DFT results

N3 Ti2 Zr1 (P-3m1) / DFT-LDA / electronic DOS in a window of about ±0.2 eV centered on the Fermi energy: 0.355 states/eV per atom